We ran r2SCAN+U on Ti$_{4}$Ni$_{5}$Ba$_{4}$O$_{20}$ in P3m1, #156 and found that its magnetic moment per atom is 0.00 μB per atom.
When WV$_{3}$Te$_{7}$Se in R3m, #160 is calculated with r2SCAN+rVV10 (remark: the magnetic order is undecided), the magnetic moment per atom is 0.08 μB per atom.